Calculated properties

Within LDA, cubic MoCr in Fd3̄m, no. 227 (remark: doubtful: it includes the strain energy of another functional's geometry) is found to have an E_f of 0.10 eV atom⁻¹.

LuBiO2 in R-3m was studied in r2SCAN+D3(BJ) (remark: doubtful: it includes the strain energy of another functional's geometry), where its E_f equals -2.63 eV atom⁻¹.

rhombohedral Zr₂VSe₆ in R3̄, no. 148 was studied in HSE06+D3(BJ) (remark: doubtful: it includes the strain energy of another functional's geometry), where its E_f equals -1.25 eV atom⁻¹.

Within PBEsol, tetragonal RuNiGe₄ in I4/mcm, no. 140 is found to have an E_f of -0.22 eV atom⁻¹.

Within SOGGA, Fr5BrClI3 in Cm is found to have an E_f of -1.67 eV atom⁻¹.

tetragonal Nb₂FePtSn₂ in I4̄2d, no. 122 was studied in WC, where its E_f equals -0.43 eV atom⁻¹.

Within HSE06, HfSe4 in P4/mcc is found to have an E_f of -0.85 eV atom⁻¹.

Within PBEsol, orthorhombic MgSc₅Ni₆ in Immm, no. 71 is found to have an E_f of -0.45 eV atom⁻¹.

Within vdW-DF2, hexagonal Cu₁₀Sn₃ in P6₃/m, no. 176 (remark: doubtful: it includes the strain energy of another functional's geometry) is found to have an E_f of 0.22 eV atom⁻¹.

monoclinic In₃AlGaPAs₄ in C2, no. 5 was studied in PBEsol, where its E_f equals -0.26 eV atom⁻¹.

Sc3RuCo2Sn3 in P-62m was studied in HSE06 (remark: doubtful: it includes the strain energy of another functional's geometry), where its E_f equals -0.54 eV atom⁻¹.

Ta2NbMoSe8 in P-6m2 was studied in rVV10, where its E_f equals -0.70 eV atom⁻¹.